DFT results

At the DFT (r2SCAN) level, BaMn2Pb2 (Fmmm) shows a DOS within ~0.4 eV of EF of 0.387 states/eV per atom, a spin polarization P close to the Fermi level of 5.10 %, a Γ-point frequency of the computational cell's topmost phonon branch of 174.3 cm^-1 and a largest on-site spin moment of 4.303 Bohr magnetons.

At the BLYP level, CoFe3Sn8 (P422) (remark: not the ground state) shows a DOS within ~0.4 eV of EF of 0.723 states/eV per atom, a spin polarization P close to the Fermi level of -33.16 % and a largest on-site spin moment of 1.856 Bohr magnetons.

According to AM05, Al2NiRu2 (I4mm) has a DOS within ~0.4 eV of EF of 1.090 states/eV per atom.

At the DFT (LDA) level, CSi3 (P2/m) shows a DOS within ~0.4 eV of EF of 0.165 states/eV per atom and a Γ-point frequency of the computational cell's topmost phonon branch of 844.4 cm^-1.

At the AM05 level, Au6GaSiSr4 (Fmm2) shows a DOS within ~0.4 eV of EF of 0.475 states/eV per atom.

According to r²SCAN+D3(BJ), Cu2VS4 (P-42m) has a DOS within ~0.4 eV of EF of 0.623 states/eV per atom.

According to hybrid DFT (HSE06), HfTi5Mo2Ga4 (C2/m) (+1.6% biaxial strain in the (001) plane) has a DOS within ~0.4 eV of EF of 0.354 states/eV per atom, a strain energy of 7.282 meV per atom and an average in-plane stress (tensile positive) of 4.386 GPa.

According to hybrid DFT (HSE06), AlGaSe4Y6 (C2/m) has a DOS within ~0.4 eV of EF of 0.193 states/eV per atom.

At the WC level, F6NbV (I4/mmm) shows a DOS within ~0.4 eV of EF of 0.517 states/eV per atom and a largest on-site spin moment of 2.271 Bohr magnetons.

At the rev-vdW-DF2 level, Au2Cd3Mg3Pt4 (I4/mmm) shows a DOS within ~0.4 eV of EF of 0.279 states/eV per atom.

At the r²SCAN+rVV10 level, InAgCu2Sn8 (I4/mmm) shows a DOS within ~0.4 eV of EF of 0.396 states/eV per atom.

At the DFT (LDA) level, AuPd4 (Fmmm) shows a DOS within ~0.4 eV of EF of 1.480 states/eV per atom.

At the DFT (PBEsol) level, RuNi2Ge3 (P4/mmm) shows a DOS within ~0.4 eV of EF of 0.425 states/eV per atom and a Γ-point frequency of the computational cell's topmost phonon branch of 241.5 cm^-1.

According to DFT (PBEsol), ZnYAl4 (P-3m1) (on the lattice of MgYAl4) has a DOS within ~0.4 eV of EF of 0.474 states/eV per atom.

At the DFT (PBEsol) level, PdPt3Sn4 (Pm) shows a DOS within ~0.4 eV of EF of 0.269 states/eV per atom, a Γ-point frequency of the computational cell's topmost phonon branch of 194.6 cm^-1 and an alloy formation enthalpy from the Pnma parent compounds PdSn and PtSn of -7.645 meV per atom.

According to HSE03, AlPdSn (F-43m) has a DOS within ~0.4 eV of EF of 0.283 states/eV per atom.